Calculated properties

According to optB88-vdW//rev-vdW-DF2, BH3* → BH2* + H* on Mo(110) (remark: the same calculation in rev-vdW-DF2 missed its lab check) has an E_TS − E_IS, with the adsorbed reactant as initial state of 0.42 eV and a saddle-point energy with respect to the gaseous reactant of -2.39 eV. According to scalar-relativistic r2SCAN, an isolated pair of neutral Ar and Cu atoms (lowest electronic state found, positive if the Cu end is positive) has a μ at 1.8 Å separation of -2.89 D, a μ at 2 Å separation of -2.73 D, a μ at 2.2 Å separation of -2.39 D, a μ at 2.4 Å separation of -1.96 D, a μ at 2.6 Å separation of -1.53 D and a μ at 2.8 Å separation of -1.15 D. At the ωB97X-D3(BJ) level, gaseous Si(allyl)F3⁻ (doublet, anion of: (allyl)trifluorosilane) (remark: the ion is at best metastable) shows a minimum center–ligand bond length r(Si–C) of 1.930 angstrom, a longest Si(center)–C(ligand) distance of 2.402 angstrom, a minimum center–ligand bond length r(Si–F) of 1.655 angstrom, a longest Si(center)–F(ligand) distance of 1.691 angstrom, a smallest F–Si–F valence angle of 90 ° and a maximum F-Si-F angle of 114 °. According to DD-PBE0 on r2SCAN+rVV10 geometries, a (001)-oriented SrTiO3/SrSnO3 perovskite superlattice (1 cation planes alternating with 1, P1 cell under zero external stress) (remark: not checked against measurements; its symmetry isn't settled) has a calculated bandgap energy of 4.0 eV. According to one-shot HSE06 on r2SCAN+rVV10 orbitals and geometries, a free-standing (111) film of 5 cation layers cut from non-polar orthorhombic (Pbcn) HfO2 (indexed on a 4.9 × 5.7 × 5.2 Å cell, at +1.5% biaxial strain, bare) (remark: not checked against measurements; the k-mesh can miss a band edge) has an average bulk-based EA of the two surfaces of 2.05 eV. According to DFT-r2SCAN, an extra In atom in amorphous silicon oxycarbide with 9% C and no H (charge +1, mean over cells' lowest sites) (remark: this method missed its lab check; the glass is a bond-switching model) has a minimum interatomic distance to In of 2.74 angstrom. At the DD-RSH-CAM level, C substituting for Mg in magnesium aluminate spinel (remark: a further charge may be stable) shows a highest stable charge state of 2 e and a lowest thermodynamically stable charge state of -2 e. According to PBE0-D3(BJ), the gas-phase reaction ZnCl2 → ZnCl + Cl has a reaction enthalpy Δ_rH at T = 298 K of 422.0 kJ/mol and an entropy of reaction at 298 K and 1 bar of 136 J/(mol K). According to r2SCAN with HSE06 band edges, As substituting for Y in cubic yttria (Ia-3) (lattice site of multiplicity 8 and Wyckoff letter a, bonded to 6 O, bond lengths averaging 2.28 Å) (remark: such peaks were too low in GaN) has a luminescence band maximum for radiative capture of a hole by the defect with charge -2 of 2.84 eV. According to DD-RSH-CAM, Li substituting for Si in zinc blende Ge0.5Si0.5 has a transition level ε(0/−1) measured from the VBM of 0.38 eV, a transition level ε(0/−1) measured down from the CBM of 0.63 eV, a transition level ε(−1/−2) measured from the VBM of 0.65 eV and a transition level ε(−1/−2) measured down from the CBM of 0.36 eV. At the HSE06 on r2SCAN geometries level, an O atom (neighbours Zn at 1.89 Å (which has 4 O), Zn at 1.98 Å (4 O), Ga at 2.01 Å (4 O), Zn at 2.12 Å (4 O); 2.99 Å from the defect) at an O vacancy (charge +1; the missing O was bonded to 1 Ga and 3 Zn; nearest metals Ga at 2.0 Å, Zn at 2.1 Å, Zn at 2.3 Å, Zn at 2.4 Å and Zn at 3.5 Å) in amorphous Ga-Zn oxide (Ga:Zn = 1:2) (remark: not checked against measurements; a learned potential made the glass; this form is never the stable one in HSE06) shows an isotropic hyperfine interaction constant of the ¹⁷O nucleus of -63.9 MHz, a ¹⁷O hyperfine principal value (smallest in magnitude) of -56.5 MHz, an intermediate-magnitude principal value of the ¹⁷O hyperfine tensor of -56.7 MHz and a largest-magnitude principal value of the ¹⁷O hyperfine tensor of -78.5 MHz. According to LAK on r2SCAN geometries, an O atom (bonded to 2 Ga and 1 Zn; 3.67 Å from the defect) at an O vacancy holding one H (charge -1; as H on metal; the missing O was bonded to 1 In, 1 Ga and 2 Zn; nearest metals Zn at 1.4 Å, Ga at 1.6 Å, Zn at 2.3 Å, In at 2.4 Å and Ga at 3.4 Å) in amorphous mixed oxide of indium, gallium and zinc in the atomic proportions 1:3:2 (remark: such values missed their lab check; a learned potential made the glass; it may ionize in a larger cell; metals trap two of the electrons, and in HSE06 such forms are almost never as stable as charge +1) has a ¹⁷O quadrupolar coupling constant C_Q of 4.06 MHz. At the DFT-r2SCAN level, an In atom (bonded to 4 O; 3.77 Å from the defect) at interstitial H (charge +1; as a hydroxyl; nearest metals In at 2.5 Å, In at 2.7 Å, In at 2.7 Å, Zn at 2.8 Å and Zn at 3.0 Å) in amorphous mixed oxide of indium, gallium and zinc in the atomic proportions 5:1:6 (remark: not checked against measurements; a learned potential made the glass; without the cell's charged background, about 0.2 eV higher per unit of positive charge; with the core hole its sign may differ) shows an In 1s binding energy shift in the initial-state approximation, relative to the In mean in the pristine film of -0.08 eV and an initial-state ΔBE(In 1s) vs. the same atom without the defect of -0.11 eV. At the DFT-PBEsol level, ZrO2:(Gd,Nb) in the polar Pca2₁ phase, on 6.25% and 6.25% of cation sites respectively (σ = 0, single SQS configuration, Zr28Gd2Nb2O64) shows an orientationally averaged static dielectric constant, clamped cell of 27.7, an ε_aa(0) at fixed strain, a being the long axis of 23.5, an ε_22^S (static) of 30.6 and an ε_cc(0) at fixed strain, c being the polar axis of 28.9. According to RPBE//r2SCAN+rVV10, the reaction O-SiH(NMe2)2* + H → O-Si(NMe2)2* + H2 (hydrogen abstraction by a radical; following O-H* + SiH(NMe2)3 → O-SiH(NMe2)2* + HNMe2; the grafted Si is bonded to one O of the surface) on α-cristobalite SiO2(101) with 4.9 Q3 silanols (single Si-OH) per nm² (1.63 nm² supercell) (remark: not checked against measurements) has an adsorption energy prior to reaction, negative for binding of 0.08 eV, a net reaction energy including product desorption, from separated reactants to separated products of -0.63 eV, an energy of the adsorbed products relative to the separated reactants, before desorption of -0.62 eV and a desorption energy E_des (gaseous product) of -0.01 eV. At the a collision-limit estimate on r2SCAN-D4//PBE0-D3(BJ) level, the gas-phase reaction BMe2(SiH3) → BMe2 + SiH3 (remark: not checked against measurements) shows an upper-bound log10 k(p→∞) at 200 °C, with k in s⁻¹ of -17.6, an upper-bound log10 k(p→∞) at 300 °C, with k in s⁻¹ of -11.4 and an upper-bound log10 k(p→∞) at 400 °C, with k in s⁻¹ of -7.1. At the DFT-r2SCAN level, β-Ga2O3 (C2/m) with Zr on 8.33% of the Ga sites (3.2×10²¹ cm⁻³) (periodic array of neutral dopants, site beside 6 O, at the undoped r2SCAN lattice, no spin-orbit coupling) (remark: not checked against measurements; the mass is rough, as the band is strongly mixed) shows a doped-to-undoped band velocity ratio at the Fermi surface, corrected for supercell band folding of 0.79. At the PBEsol on r2SCAN geometries level, slip by 1/6[11-2] on (111) in Al (Fm-3m) (under 3% tensile strain along the plane's normal, counting the work against that constant stress) (remark: not checked against measurements) shows a γ_us (normal relaxation only) of 131 mJ/m² and a γ-surface energy at the full slip vector, atoms relaxed only perpendicular to the slip plane of 103 mJ/m². At the PBE0-D3(BJ)//ωB97X-D3(BJ) level, the gas-phase ion-pair formation e⁻ + MnO(OH) → Mn(OH)⁺ + O⁻ + e⁻ (remark: not checked against measurements) shows a thermochemical onset at 0 K of 10.19 eV. According to r2SCAN+rVV10, AsH3 adsorbed on TiN(111), with a full layer of O in the places of the next N (coverage 1.08 per nm², intact) (remark: not checked against measurements; an idealized termination) has a binding energy to the surface (negative if bound) of -0.21 eV. At the harmonic transition-state theory on r2SCAN+rVV10//rev-vdW-DF2 level, the reaction Ta(CH3)2Cl2* → Ta(CH3)Cl2* + CH3* on Al-terminated Al3Ta(110) (remark: the same calculation in rev-vdW-DF2 missed its lab check on barriers) shows a log10(k_f/s⁻¹) at 200 °C of 6.2, a log10(k_f/s⁻¹) at 300 °C of 7.5, a log10(k_f/s⁻¹) at 400 °C of 8.3 and a log10 k_b (s⁻¹ per site, unit coverages) at 300 °C of 8.0. At the r2SCAN on r2SCAN+rVV10 geometries level, a free-standing (101) film of 6 cation layers cut from tetragonal (P42/nmc) HfO2 (indexed on a 3.6 × 3.6 × 5.2 Å cell, bare, doped with 1 Y for Hf and 1 interstitial H per 45 Å² cell, dopants in the middle layers) (remark: not checked against measurements; the doped film is only metastable) shows a solution energy (taking up bixbyite Y2O3 and H2O and giving off monoclinic HfO2) of 0.352 eV per Y and a doping-induced change in vacuum-level offset (absolute value) of 0.16 eV. At the ωB97M-V//ωB97X-D3(BJ) level, the gas-phase dissociation nOctSH⁻ (in loosely held pieces) → CH3CH2CH2CH2CH2CH2CH2CH2S + H⁻ (parent molecule: 1-octanethiol) (remark: not checked against measurements; the ion is at best metastable) shows a dissociation energy at 0 K of 2.40 eV. According to ωB97M-V/SMD//B3LYP-D4 with no outer waters, the [Ru(C2H6NO)(H2O)4]2+ cation in aqueous media (octahedral, doublet, ligand bound by 1 alcohol O and 1 amine N; ligand, in any protonation state: ethanolamine) has an E(HOMO) of -9.405 eV, an E_LUMO (possibly a diffuse state) of -0.672 eV, a solvation free energy (continuum model) of -924.6 kJ/mol and a molecular dipole moment referenced to the center of mass of 11.48 D. At the RPBE level, Ti replacing Si at the (101) twin boundary of C54-type TiSi2 (solute density 1.24 per nm², axis labels chosen so that a < b < c) (remark: not checked against measurements) shows a segregation energy from the same sort of site in bulk TiSi2 (negative if bound) at the most stable site of -0.60 eV. According to r2SCAN-D4//rev-vdW-DF2, gaseous IrF5 in the saturated vapor over solid Ir4F20 (molecular solid, P21/c, 2 f.u. per primitive cell, assumed isostructural with the rhodium analogue) (remark: the same calculation in rev-vdW-DF2 missed its lab check on differences between like compounds; melting and decomposition are ignored; the crystal's vibrations may need more k-points) has a mole fraction at T(P_vap = 1 Torr) of 3.9e-10. At the scalar-relativistic MP2 level, a two-atom system of uncharged Na and Fe in free space (lowest state found, impact parameter b = 0, vs. E_cm) (remark: not checked against measurements) shows a classical turning point at 1000 eV of 0.4151 angstrom and a classical turning point at 3000 eV of 0.2696 angstrom. At the DFT-PBEsol level, calcium- and hafnium-codoped wurtzite GaN, with 12.5% and 12.5% of cation sites occupied, respectively (zero stress, one Ga36Ca6Hf6N48 special quasirandom structure (SQS), single-domain) (remark: not checked against measurements) shows an e33 of 1.33 C/m2, an e31 of -0.47 C/m2, an e15 of -0.27 C/m2 and an e31,f of -1.06 C/m2. According to PBEsol on rescaled r2SCAN geometries (VASP), substitutional Ga on the Si site at the (111) extrinsic stacking fault in cubic Si (silicon) (Fd-3m) (0 charge state, dopant plus its carrier as at high doping levels, with respect to its bulk site) (remark: not checked against measurements) has a segregation energy in a cubic-stacked layer 1.2 Å from the fault centre of -0.065 eV and a site energy ΔE in a hexagonal (ABA) stacking environment, 2.0 Å from the central plane of the planar defect of -0.080 eV. According to scalar-relativistic ωB97M-V, an isolated pair of neutral Mo atoms (lowest electronic state found, head-on collision, by centre-of-mass energy) (remark: not checked against measurements) has a classical turning point at 1000 eV of 0.670 angstrom and a classical turning point at 3000 eV of 0.4755 angstrom. According to B2GP-PLYP-D3(BJ)//ωB97X-D3(BJ), the gas-phase dissociative ionization e⁻ + SnMe3(SMe) → SnMe2(SMe)⁺ + CH3 + 2 e⁻ (remark: not checked against measurements) has a thermochemical onset at 0 K of 9.10 eV. At the DFT-r2SCAN level, an O atom (bonded to 4 Zn; 2.65 Å from the defect) at interstitial H (charge -1; as a hydroxyl; nearest metals Zn at 2.2 Å, In at 2.4 Å, Zn at 2.5 Å, In at 2.6 Å and Zn at 2.6 Å) in a-In-Zn-O (cation ratio In:Zn = 1:3) (remark: such values missed their lab check; a learned potential made the glass; it may ionize in a larger cell; metals trap two of the electrons, and in HSE06 such forms are almost never as stable as charge +1; includes a lasting rearrangement of the glass) shows a ¹⁷O quadrupolar coupling constant C_Q of 1.18 MHz and a quadrupole asymmetry parameter η of 0.80.